Simulation summary

KCu4As2 (#166), (01-12) facet, K-terminated, with Cu beneath and, on the other side, Cu-terminated, with Cu and As beneath
functional: r2SCAN meta-GGA
average surface energy: 0.83 J m⁻²
half the trace of the mean surface stress tensor (tensile positive): 0.2 N/m

rutile TiO2 (#136), diffusion of Ti-site La via Ti vacancies, net charge -5
functional: r2SCAN meta-GGA
remark: The guest and the vacancy have formal charges of one sign, so they may repel, and be kept together only by the definition
3D migration barrier: 2.07 eV

TlCl2 (#88), (101) facet, TlCl-terminated, with Cl beneath, from the bulk band edges
functional: HSE06 hybrid DFT
ionisation energy: 7.24 eV

AgZnPO4 (#14), point defect V_Zn
functional: r2SCAN with HSE06 band edges
remark: further charges may be stable
no. of unpaired electrons for defect charge -1: 1
no. of unpaired electrons for defect charge -2: 0.00

Ba2InO3F (P4/nmm), (102) surface, ending in O over In (out of InO), half a plane of Ba, O, O (out of InO) and F, from the bulk band edges
functional: HSE06 hybrid DFT
ionisation energy: 4.18 eV

Sc3GaO6 (#148), point defect O_i
functional: HSE06 hybrid DFT
remark: further charges may be stable
(+/0) CTL above the VBM: 0.94 eV
(+/0) CTL below the CBM: 5.32 eV
(0/2-) CTL above the VBM: 2.90 eV
(0/2-) CTL below the CBM: 3.36 eV

C26H36Cd2N2S6 (P-1), (001) surface, ending in S (out of CS) over H, CdH2 (out of CdCH6), C, 2 C, C, HS, 2 C, 2 C, HS, H, C, 2 C, C, CdCH6, H, CS and CNH2, from the bulk band edges
functional: r2SCAN+rVV10
conduction band minimum below the vacuum level: 2.25 eV

Ag2O3 (Fdd2), interstitial Ag, in equilibrium with the phases into which the crystal would decompose
functional: r2SCAN with HSE06 band edges
formation energy ΔEf with the Fermi level at the center of the bandgap: 0.40 eV

hexagonal YInO3 (#185), (11-20) facet, O-terminated, with 2 O, 3 In, 2 O, O and Y6O6 beneath
functional: r2SCAN meta-GGA
filled surface-state level above Ev: 0.14 eV
isotropic part of the surface stress tensor (positive for tension): 1.2 N/m

Ga2AlSb3 (I-4m2), (116) surface, ending in Ga2AlSb3 over Ga2AlSb3
functional: r2SCAN+rVV10
out-of-plane displacement of outer gallium atoms (positive away from the slab centre): -0.51 Å
out-of-plane displacement of outer antimony atoms (positive away from the slab centre): 0.27 Å
out-of-plane displacement of outer aluminum atoms (positive away from the slab centre): -0.51 Å

CaLu2O4 (Pnma), F on O's site, site 4c at 0.49 0.25 0.29, in the growth that favours it most
functional: r2SCAN with HSE06 band edges
remark: further charges may be stable
formation energy (charge +1, Fermi level at VBM): -3.79 eV

NaCl-type ThAs, (111) facet, terminated by a half layer of As, with Th beneath
functional: r2SCAN+rVV10
out-of-plane displacement of outer arsenic atoms (positive away from the slab centre): -0.17 Å

zinc-blende Si0.5Ge0.5, Ga_Si–Sn_Ge center, chemically ordered alloy
functional: r2SCAN meta-GGA
remark: Sn_Ge(0) can rearrange into a lower defect
pair binding energy (Ga_Si′ + Sn_Ge^{×} ⇌ (Ga_Si–Sn_Ge)′, energy released on pairing): -0.08 eV

La2TiVO6 (#14), (10-1) facet, O-terminated, with O and O beneath
functional: r2SCAN+U
local magnetic moment of the topmost V atoms: 2.01 Bohr magnetons

MoS2 (#194), point defect F_S
functional: HSE06 hybrid DFT
remark: The perfect crystal gains by a distortion that a defect or a carrier set off in another calculation, so it is probably unstable at 0 K, and these numbers are for the undistorted form
(+/0) CTL above the VBM: 0.64 eV
(+/0) CTL below the CBM: 1.11 eV

Ba3IrO7 (#127), (101) facet, BaO-terminated, with O beneath
functional: r2SCAN meta-GGA
isotropic part of the surface stress tensor (positive for tension): 0.5 N/m

NiNb3Se6 (#182), (10-10) facet, terminated by a half layer of Nb2Se4, with NiNb2Se4 beneath
functional: r2SCAN meta-GGA
out-of-plane displacement of outer niobium atoms (positive away from the slab centre): -1.57 Å

Ca3Al2O6 (#139), point defect V_O, 8g (0, 0.5, 0.08)
functional: r2SCAN with HSE06 band edges
PL band width W(300 K) for hole capture by the +1 state: 0.81 eV

scheelite-type CaMoO4, point defect Tb_Ca, under the most favorable growth conditions for the defect
functional: r2SCAN with HSE06 band edges
remark: further charges may be stable
formation energy (charge +1, Fermi level at VBM): -3.72 eV
formation energy (charge 0, Fermi level at VBM): 0.05 eV

CaY2S4 (#62)
functional: r2SCAN meta-GGA
energy above the convex hull: 0.0 meV/atom
energy of cohesion: 5.59 eV/atom
crystal density: 3.46 g/cc
experimental value: density = 3.48 g/cm³ (Yb3S4 type, low-temperature modification, X-ray)

MoO3 (#33), point defect Cu_i
functional: r2SCAN with HSE06 band edges
remark: further charges may be stable
ZPL position for hole capture by a center of charge +2: 1.67 eV
E_rel (h⁺ capture at q = +2): 1.32 eV
⟨ħω⟩ (h⁺ capture, initial q = +2): 62 meV
S (Huang–Rhys, lower bound) for h⁺ capture at q = +2: 21.5
classical hole capture barrier from the configuration coordinate diagram (initial charge +2): 0.02 eV

BaTe2O6 (Cmcm), N on O's site, site 4c at 0 0.95 0.25
functional: r2SCAN with HSE06 band edges
(0/-) CTL above the VBM: 1.06 eV
(0/-) CTL below the CBM: 2.27 eV

Bi3O5 (#12), (110) facet, O-terminated, with Bi beneath
functional: r2SCAN meta-GGA
out-of-plane displacement of outer oxygen atoms (positive away from the slab centre): -0.14 Å

2H-WS2, V_S–H_i center
functional: HSE06 hybrid DFT
remark: another spin is within 0.1 eV
net magnetic moment of the defect with charge -1: 2 Bohr magnetons

CuAu-ordered In0.5Ga0.5P (#115), (100) facet, GaP-terminated, with InP beneath, from the bulk band edges
functional: HSE06 hybrid DFT
conduction band minimum below the vacuum level: 3.98 eV

Ba4Cu2O7 (#14), (10-1) facet, Ba-terminated, with O, O and CuO beneath, from the bulk band edges
functional: HSE06 hybrid DFT
ionisation energy: 4.23 eV

ZnSn2O5 (Cmcm), Cl on O's site, site 4c at 0 0.78 0.25
functional: HSE06 hybrid DFT
(+/0) CTL above the VBM: 2.72 eV
(+/0) CTL below the CBM: 0.02 eV

ScAl2F9 (#164), (10-10) facet, terminated by a half layer of F, with AlF, 2 F and ScF beneath
functional: r2SCAN meta-GGA
out-of-plane displacement of outer fluorine atoms (positive away from the slab centre): 0.39 Å

Ca2Ru3O8 (C2/m), (100) surface, ending in Ca over 2 O
functional: r2SCAN meta-GGA
out-of-plane displacement of outer calcium atoms (positive away from the slab centre): -0.57 Å

PrIrIn5 (#123), (100) facet, PrIrIn2-terminated, with 3 In beneath
functional: r2SCAN meta-GGA
E_vac − EF: 4.01 eV

GeTa2O6 (#9), point defect F_O, site at 0.42 0.42 0.08, multiplicity 4, Wyckoff letter a
functional: r2SCAN with HSE06 band edges
remark: further charges may be stable
(+/0) CTL above the VBM: 2.85 eV
(+/0) CTL below the CBM: 0.45 eV

Ti0.5Ta0.5Fe2 (#194), random solid solution
functional: r2SCAN meta-GGA
formation enthalpy: -0.14 eV/atom